First-principles data

Within r2SCAN meta-GGA, Bi2La2CaTe3 in I4/mmm is found to have a magnetic moment of 0.00 μ_B/atom.
AlOBr in Pmmn was studied in r²SCAN+rVV10, where its magnetic moment equals 0.00 μ_B/atom.
Within r2SCAN meta-GGA, AlGaCu in F-43m is found to have a magnetic moment of 0.00 μ_B/atom.
Within r2SCAN meta-GGA, SnTiO4 in Pm is found to have a magnetic moment of 0.00 μ_B/atom.
RhK2C6Sb2 in P-3m1 was studied in r²SCAN+rVV10, where its magnetic moment equals 0.00 μ_B/atom.
Zn2Pd3Ba in P6/mmm was studied in DFT (PBEsol), where its magnetic moment equals 0.00 μ_B/atom.
K3TmU3O12 in R-3m was studied in r2SCAN meta-GGA (remark: 4f moments left out), where its magnetic moment equals 0.00 μ_B/atom.
BaAlH4Br in R3m was studied in r2SCAN meta-GGA, where its magnetic moment equals 0.00 μ_B/atom.
PrScO3 in Pnma was studied in r2SCAN meta-GGA (remark: 4f moments left out), where its magnetic moment equals 0.00 μ_B/atom.
Within r2SCAN meta-GGA, Pd3Zr5H in P63/mcm is found to have a magnetic moment of 0.00 μ_B/atom.
Li14P2O3N6 in P-3 was studied in r²SCAN+rVV10, where its magnetic moment equals 0.00 μ_B/atom.
NaPS3 in Pm was studied in r²SCAN+rVV10, where its magnetic moment equals 0.00 μ_B/atom.
Pd6LuNaO8 in Pm-3 was studied in r2SCAN meta-GGA, where its magnetic moment equals 0.00 μ_B/atom.
Ti2CaBaO6 in Pmc21 was studied in r²SCAN+rVV10, where its magnetic moment equals 0.00 μ_B/atom.
Within r²SCAN+rVV10, Hf4C3Cl2 in P-3m1 is found to have a magnetic moment of 0.00 μ_B/atom.
Within DFT (PBE), ZrNbSb in P4/nmm is found to have a magnetic moment of 0.00 μ_B/atom.
Pd3Sr4LiH12 in P4/mmm was studied in r2SCAN meta-GGA, where its magnetic moment equals 0.00 μ_B/atom.
NbHf2HS6 in R3m was studied in r²SCAN+D4, where its magnetic moment equals 0.00 μ_B/atom.
Within r2SCAN meta-GGA, Ga7Na4N6 in P3m1 is found to have a magnetic moment of 0.00 μ_B/atom.
FeTl2IF4 in P21/c was studied in r2SCAN meta-GGA, where its magnetic moment equals 0.00 μ_B/atom.
Within r²SCAN+rVV10, Sb2Se3 in P63mc is found to have a magnetic moment of 0.00 μ_B/atom.
GaPN2 in Pc was studied in HSE06 hybrid DFT, where its magnetic moment equals 0.00 μ_B/atom.
Within rev-vdW-DF2, Rb2O in P-3m1 is found to have a magnetic moment of 0.00 μ_B/atom.
BiRhK in P4/nmm was studied in r2SCAN meta-GGA, where its magnetic moment equals 0.00 μ_B/atom.
HgAsO3 in P63/mcm was studied in r²SCAN+rVV10, where its magnetic moment equals 0.00 μ_B/atom.
Zn2AuRb in R-3m was studied in r2SCAN meta-GGA, where its magnetic moment equals 0.00 μ_B/atom.
TlPbLaCl6 in Imm2 was studied in r²SCAN+rVV10, where its magnetic moment equals 0.00 μ_B/atom.
Tc2Th in P63/mmc was studied in r2SCAN meta-GGA, where its magnetic moment equals 0.00 μ_B/atom.
BaLi2Ge in Pmmn was studied in r²SCAN+rVV10, where its magnetic moment equals 0.00 μ_B/atom.
Within DFT-LDA, BaPdPtIn2 in I4mm is found to have a magnetic moment of 0.00 μ_B/atom.
RbSO4F in P-1 was studied in r²SCAN+rVV10, where its magnetic moment equals 0.00 μ_B/atom.
Within r²SCAN+rVV10, La2GeSiSe in R3m is found to have a magnetic moment of 0.00 μ_B/atom.